Au2AgIn2Sn (space group P-4m2), Zn substituting for Au, 1 in 8 by optB88-vdW (remark: doubtful: it includes the strain energy of another functional's geometry) => substitution energy 0.54 eV
GaHf4C3 (space group P6_3/mmc), substitutional N impurity at the C site (site 2 of 2), 1 out of 18 by r2SCAN (remark: doubtful) => substitution energy -1.74 eV
Sc6SbS4 (space group P21/m), Pb substituting for Sb, 1 in 4 by LDA (remark: doubtful: it includes the strain energy of another functional's geometry) => substitution energy 0.92 eV
MoTaN (space group P4/nmm), substitutional Cr impurity at the Mo site, 1 out of 8 by LDA (remark: doubtful: it includes the strain energy of another functional's geometry) => substitution energy 0.13 eV
ZrGa2-type Al2Ti, substitutional Zr impurity at the Ti site, 1 out of 12 by vdW-DF-cx (remark: doubtful: it includes the strain energy of another functional's geometry) => substitution energy -0.12 eV
PbLa3C (space group R-3m), substitutional In impurity at the Pb site, 1 out of 7 by r²SCAN+SOC (remark: doubtful: it includes the strain energy of another functional's geometry) => substitution energy 0.48 eV
Al5Co2 (space group P6_3/mmc), substitutional Pb impurity at the Co site (12-fold site), 1 out of 8 by SevenNet-0 (machine-learned potential) => substitution energy 3.44 eV
hexagonal GST147, substitutional Ni impurity at the Ge site, 1 out of 4 by LDA (remark: doubtful: it includes the strain energy of another functional's geometry) => substitution energy 1.66 eV
AgCuAl2Te4 (space group I-4), Bi substituting for Te, 1 in 16 by r²SCAN+D4 => substitution energy 1.80 eV
Zn3N2 (space group Ia-3), Ga substituting for Zn, 1 in 24 by AM05 (remark: doubtful: it includes the strain energy of another functional's geometry) => substitution energy 0.15 eV
Sc2GaAl3N6 (space group P4mm), Ti substituting for Sc (site 1 of 2), 1 in 8 by r²SCAN+SOC => substitution energy 0.57 eV
chalcopyrite zinc silicon diarsenide, substitutional Be impurity at the Si site, 1 out of 8 by r2SCAN => substitution energy 1.09 eV
CdPb3S2Te2 (space group Pm), substitutional Ag impurity at the Cd site, 1 out of 4 by r2SCAN (remark: doubtful) => substitution energy 1.21 eV
TaVCSi (space group P-3m1), substitutional N impurity at the C site (next to 6 V), 1 out of 8 by HSE06 => substitution energy -0.55 eV
Cd3HgSe2Te2 (space group Cmm2), As substituting for Te, 1 in 8 by MACE-MPA-0 (machine-learned potential) => substitution energy 0.82 eV
Ru6NiAl7 (space group R-3), Hg substituting for Al (next to 2 Ni and 6 Ru), 1 in 14 by PET-MAD-S 1.6 (machine-learned potential) => substitution energy 3.50 eV
Sn4SeTe3 (space group Cmmm), substitutional P impurity at the Se site, 1 out of 4 by PBEsol (remark: doubtful) => substitution energy 1.03 eV
Ni6V7 (space group R-3m), substitutional Nb impurity at the vanadium site (6-fold site), 1 out of 28 by PBEsol => substitution energy 0.64 eV
Be2SSe (space group I-42d), substitutional As impurity at the S site, 1 out of 8 by PET-OMat-S (machine-learned potential) => substitution energy 2.75 eV
HgK2SiTe4 (space group I-42m), substitutional Au impurity at the Hg site, 1 out of 4 by r2SCAN => substitution energy 1.02 eV
φ-AgIn2 (space group I4/mcm), Ni substituting for In, 1 in 16 by rev-vdW-DF2 (remark: doubtful: it includes the strain energy of another functional's geometry) => substitution energy 0.75 eV
HfTe (space group P4/nmm), substitutional Mo impurity at the Hf site, 1 out of 16 by PET-OMat-S (machine-learned potential) (remark: doubtful: it includes the strain energy of another functional's geometry) => substitution energy 1.74 eV
Al9Cu2Ni2Pt2 (space group P-3m1), substitutional Ga impurity at the Al site (next to 6 Ni), 1 out of 27 by SevenNet-0 (machine-learned potential) => substitution energy 0.35 eV
VZrHf2N4 (space group R3m), substitutional Sc impurity at the Hf site (site 2 of 2), 1 out of 8 by MS0 (remark: doubtful: it includes the strain energy of another functional's geometry) => substitution energy -1.76 eV
In3Rh2Hf3 (space group P-62m), substitutional Fe impurity at the Rh site, 1 out of 6 by vdW-DF-cx (remark: doubtful: it includes the strain energy of another functional's geometry) => substitution energy 1.15 eV
ordered inverse spinel dizinc titanate, substitutional Co impurity at the Zn site (6-fold site), 1 out of 8 by r²SCAN+rVV10 => substitution energy 0.83 eV
GaIn3Cu4O8 (space group P2/m), substitutional Cl impurity at the O site (site 3 of 4), 1 out of 16 by MS0 (remark: doubtful: it includes the strain energy of another functional's geometry) => substitution energy 3.39 eV
Hg3Cd5Se4Te4 (space group Pm), substitutional Ga impurity at the Hg site (site 1 of 3), 1 out of 6 by r²SCAN+SOC (remark: doubtful: it includes the strain energy of another functional's geometry) => substitution energy 0.03 eV
Sn2Rh3Sc2 (space group R3m), substitutional Si impurity at the Sn site (11-fold site), 1 out of 8 by r²SCAN+SOC => substitution energy 0.23 eV
Al8V4Sc (space group I4/mmm), substitutional Ga impurity at the Al site (10-fold site), 1 out of 16 by HSE06 => substitution energy -0.05 eV
HfZr2Cu (space group P4/mmm), Ta substituting for Hf, 1 in 8 by PET-MAD-S 1.6 (machine-learned potential) => substitution energy 0.25 eV
4Hb-tantalum(IV) selenide, substitutional Te impurity at the Se site (site 1 of 2), 1 out of 24 by HSE06+D3(BJ) => substitution energy 0.77 eV